Calculated properties

1. PbOsO3 (I41/amd): DFT-HSE06 electronic density of states near the Fermi level (within about 0.4 eV) 0.443 states/eV per atom
2. In5 Sr1 (P6/mmm), neutral antisite Sr on the In sublattice (Sr(In)) (14-fold site), periodic cell with 36 atoms: HISS (remark: doubtful) electronic density of states near the Fermi level (within about 0.4 eV) 0.469 states/eV per atom